DFT results

| formula | system | theory | remark | Eth (thermochemical, 0 K) [eV] |
|---|---|---|---|---|
| gas-phase dissociative electron attachment e⁻ + Al(allyl)Me2 → AlMe2 + allyl⁻ | - | B2GP-PLYP-D3(BJ)//ωB97X-D3(BJ) | not checked against measurements | 2.42 |
| gas-phase dissociative electron attachment e⁻ + InH2(OMe) → InH2 + OCH3⁻ | - | PBE0-D3(BJ)//ωB97X-D3(BJ) | not checked against measurements | 1.75 |
| the gas-phase dissociative electron attachment e⁻ + SiCl3(NH2) → SiCl3⁻ + NH2 | - | CCSD(T)//ωB97X-D3(BJ) | not checked against measurements | 1.80 |
| electron-induced dipolar dissociation of gaseous BF2I into F⁻ and BFI⁺ | - | PBE0-D3(BJ)//ωB97X-D3(BJ) | not checked against measurements | 11.22 |
| MnF + F⁻ channel of DEA to gaseous MnF2 | - | PBE0-D3(BJ)//ωB97X-D3(BJ) | not checked against measurements | 2.20 |
| gas-phase dissociative electron attachment e⁻ + ZrCpCl2 → ZrCpCl + Cl⁻ | - | B2GP-PLYP-D3(BJ)//ωB97X-D3(BJ) | not checked against measurements | 1.66 |
| electron-induced dipolar dissociation of gaseous SCl3 into Cl⁻ and SCl2⁺ | - | r2SCAN-D4//ωB97X-D3(BJ) | not checked against measurements | 6.79 |
| the gas-phase dissociative ionization e⁻ + BCl(NMe2)2 → BCl(NMe2)⁺ + NMe2 + 2 e⁻ | - | PBE0-D3(BJ)//ωB97X-D3(BJ) | not checked against measurements | 11.06 |
| C2H3⁻ formation by dissociative electron capture in gaseous SnH(vinyl) with loss of neutral SnH | - | PBE0-D3(BJ)//ωB97X-D3(BJ) | not checked against measurements | 2.14 |
| dissociative (e,2e) reaction of gas-phase GaHCl leading to neutral GaCl and the H⁺ ion | - | ωB97M-V//ωB97X-D3(BJ) | not checked against measurements | 14.37 |
| the gas-phase dissociative electron attachment e⁻ + GaMeF2 → GaF2⁻ + CH3 | - | r2SCAN-D4//ωB97X-D3(BJ) | not checked against measurements | 0.30 |
| V(SiH3)Cl2 + Cl⁻ channel of DEA to gaseous V(SiH3)Cl3 | - | B2GP-PLYP-D3(BJ)//ωB97X-D3(BJ) | not checked against measurements; spin-contaminated | -0.09 |
| gas-phase dissociative electron attachment e⁻ + Ru(CO)3(tBu-dad) → Ru(CO)2(tBu-dad)⁻ + CO | tBu-dad: 1,4-di-tert-butyl-1,4-diazabutadiene | PBE0-D3(BJ)//ωB97X-D3(BJ) | not checked against measurements | -0.13 |
| dissociative (e,2e) reaction of gas-phase TaFCl4 leading to neutral TaFCl3 and the Cl⁺ ion | - | r2SCAN-D4//ωB97X-D3(BJ) | not checked against measurements | 17.01 |
| the gas-phase dissociative ionization e⁻ + VCp2 → VCp⁺ + Cp + 2 e⁻ | - | r2SCAN-D4//ωB97X-D3(BJ) | not checked against measurements | 10.66 |
| the gas-phase ion-pair formation e⁻ + La(SiH3)3 → La(SiH3)2⁺ (rearranged) + SiH3⁻ + e⁻ | - | B2GP-PLYP-D3(BJ)//ωB97X-D3(BJ) | not checked against measurements | 6.34 |